Calculated properties

Ag$_2$GeS$_3$ (P2$_1$/c, monoclinic) was studied in MACE-MPA-0 (machine-learned potential), where its Voigt–Reuss–Hill shear modulus equals 10.75 GPa, its Hill Young's modulus E$_H$ equals 28.03 GPa, its Poisson's ratio (Voigt–Reuss–Hill average) equals 0.304, its speed of sound (longitudinal, polycrystalline) equals 2.929 km s⁻¹, its transverse acoustic velocity v$_T$ in polycrystalline form equals 1.554 km s⁻¹ and its θ$_D$ from elastic constants equals 179.4 K.
Within GGA-PBEsol, a neutral interstitial O atom (O$_\text{i}$) in Cd$_6$Se$_5$Te (Pmm2, orthorhombic) (24-atom supercell, referenced to the pure elements) is found to have a formation enthalpy of -0.06 eV.
Within GGA-PBEsol, the (100) face of FeNi (P4/nmm, tetragonal) (film thickness 6.1 Å) is found to have a work function Φ of 4.41 eV.
The (101) face of AgY$_3$Zn$_2$ (P4/mmm, tetragonal) (film thickness 10.1 Å) was studied in vdW-DF2, where its density of states within about 0.2 eV of the Fermi energy equals 1.089 states/eV per atom.
Within N12, Fe$_2$O$_9$SnSr$_3$ (P-3, trigonal) is found to have a density of states within about 0.4 eV of the Fermi energy of 0.319 states/eV per atom, a spin polarisation in the vicinity of the Fermi level of -28.82 % and a maximum spin magnetic moment on a single atom of 2.686 μ_B.
The (100) face of CuGa$_2$Sc$_2$ (P4/mbm, tetragonal) (film thickness 6.4 Å) was studied in r²SCAN, where its density of states within about 0.2 eV of the Fermi energy equals 0.890 states/eV per atom.
The (110) face of AgCa$_3$In$_2$ (P4/mmm, tetragonal) (film thickness 7.8 Å) was studied in rev-vdW-DF2, where its work function Φ equals 3.48 eV.
A neutral interstitial H atom (H$_\text{i}$) in NbTe$_4$Zr (P-3m1, trigonal) (24 atoms per supercell) was studied in optB88-vdW, where its density of states within about 0.4 eV of the Fermi energy equals 0.463 states/eV per atom.